Computed values

## PdGeS4 in P2/m, on the lattice of PdGeSe4
r²SCAN+D3(BJ) results
avg. NN distance rNN: 2.427 Å
mean S-site bond distance (CN = 3): 2.443 Å

## MoCa2SeO8 in I-4, No. 82, [110]–[001] shear strain: +1.8%
hybrid DFT (HSE06) results
avg. NN distance rNN: 1.825 Å
minimum distance from Mo to its nearest neighbors: 1.763 Å
d_max from Mo to its first coordination shell: 1.765 Å